According to r2SCAN+rVV10, TiCl4 adsorbed on amorphous Al2O3 with 7.2×10¹⁴ OH/cm² (1.11 nm² of surface per supercell) (remark: not checked against measurements; one patch of a glass that a learned potential made; the slab has a lower form) has a molecular adsorption energy (negative if bound) of -1.60 eV.

At the r2SCAN meta-GGA level, a vacancy of Si next to interstitial H in diamond cubic Si [Fd-3m] (in its lowest form at each charge) (remark: the spin is unsure) shows a (-1/0) level relative to the valence band maximum of 0.55 eV, a d(E_T − E_V)/dp, 0/-1 level of 5 meV/GPa and a pressure coefficient of E_C − ε(0/-1) of -23 meV/GPa.

At the r2SCAN meta-GGA level, the Pd-site vacancy at the Pd/Si-terminated surface of the Fe2P-type Pd2Si(11-21) slab (topmost atoms moved to the most favorable positions found, as-cut periodicity retained) (remark: not checked against measurements; the vibrations may not be converged with the k-points; the crystal distorts easily, so it may depend on the cell; may be far off, as the crystal is nearly unstable; the path runs obliquely to this direction) shows a ν_0 across [11-2] from the Vineyard formula of 2.5 THz.

At the r2SCAN+rVV10 level, one antimony atom on an unsupported hexagonal BN monolayer with a 21.8° tilt boundary of five- and seven-membered rings, with N-N bonds (remark: this method missed its lab check) shows a binding energy at the most stable site, relative to the free atom (positive = bound) of 1.01 eV, a ΔE_TS for atom permeation, referenced to the gas-phase atom of 3.10 eV, an energy change on moving one Sb atom from the bulk to its most stable site of 1.78 eV, an E_f of the penetration transition state (μ_Sb = bulk Sb) of 5.90 eV, an energy relative to an adatom on the pristine sheet at its deepest site of -0.85 eV and an energy at the through-sheet saddle point with respect to an adatom on the defect-free sheet of 3.27 eV.

At the DFT-LDA level, lutetium and tantalum co-doped HfO2, monoclinic P21/c polymorph, 3.12% and 3.12% of cation sites respectively (no applied stress, one SQS realization with cell contents Hf30LuTaO64) shows a mean static relative permittivity at constant strain of 17.6, a minimum principal value of the static relative permittivity tensor at fixed strain of 14.3, an intermediate principal component of the static permittivity tensor (clamped) of 18.3 and an ε_max^S (static, largest principal value) of 20.3.

At the rev-vdW-DF2 level, the band of the Si-N stretch of NH2 bonded to Si (mixed with the motion of the slab's own bonds; 2 modes per cell) at the reacting site after the step N-H* + MoCl5 → N-MoCl4* + HCl on β-Si3N4(0001) functionalized with NH2 at 6.0/nm² and NH at 6.0/nm² (computational cell 1.5 nm² in area) (remark: the product may have lower forms) shows an average interatomic distance in the bonds that stretch of 1.724 Å.

At the TASK on r2SCAN geometries level, 3C-SiC (F-43m) with As on 1.56% of the Si sites (7.6×10²⁰ cm⁻³) (periodic array of neutral dopants, at the undoped r2SCAN lattice, no spin-orbit coupling) (remark: not checked against measurements) shows a Fermi level position with respect to the conduction band edge (E_F − E_c) of 0.446 eV.

At the r2SCAN+SOC level, tetragonal Ge2Pd2Sr [I4/mmm, #139] (at the r2SCAN equilibrium geometry) shows a Sharvin conductance per unit area through the (001) plane of 0.602 ×10¹⁵ S/m², a Sharvin conductance per unit area through the (100) plane of 0.681 ×10¹⁵ S/m², a Sharvin conductance per unit area through the (110) plane of 0.654 ×10¹⁵ S/m², a Sharvin conductance per unit area through the (101) plane of 0.683 ×10¹⁵ S/m² and a Sharvin conductance per unit area through the (111) plane of 0.668 ×10¹⁵ S/m².